DFT results

| Formula | System | Theory | min. intermol. Cl-H dist. [angstrom] |
|---|---|---|---|
| solid Ti2(C3H9NSi)2(C5H4Me)2Cl2 (C3H9NSi has SMILES C[Si](C)(C)[N-2]) | molecular solid crystallizing in P4̄21c, primitive cell containing 4 formula units | rev-vdW-DF2 | 2.84 |